Simulation summary

We ran B3LYP on WSeTe [Pnma, No. 62] (remark: doubtful: it includes the strain energy of another functional's geometry) and found that its ΔE vs. Pnnm order is -1.520 meV/atom.